HSE06 on r2SCAN+rVV10 geometries gives an isolated slab with 6 metal-atom layers built from bulk P42/nmc HfO2 in the (110) orientation (both surfaces with 2 × (2 F in place of one O) per 26 Å² cell each, indexed to a 3.6 Å × 3.6 Å × 5.2 Å cell) (remark: not checked against measurements; it may have no barrier to the lower form; only metastable; the k-mesh can miss a band edge) a mean electron affinity χ of the two faces, referenced to the bulk conduction band minimum of 2.84 eV.
r2SCAN+rVV10 gives a slab model of the monoclinic ZrO2 (001) surface (P21/c, free-standing, 6 cation layers) (bare surfaces) (remark: not checked against measurements; the k-mesh can miss a band edge) a mean electron affinity χ of the two faces, referenced to the bulk conduction band minimum of 3.47 eV.
one-shot HSE06 on r2SCAN+rVV10 orbitals and geometries predicts that a free-standing (111) film of 6 cation layers cut from polar orthorhombic (Pca21) Hf0.5Zr0.5O2 (polar axis c, Hf and Zr in alternate planes, with 1 × (OH⁻ added on the positive face and H⁺ added on the negative face) per 45 Å² cell) (remark: not checked against measurements; sensitive to the arrangement of H; the k-mesh can miss a band edge) has an EA (bulk band edge, positive polar face) of 2.00 eV and an Eea relative to the bulk conduction-band edge (negatively polarised face) of 1.36 eV.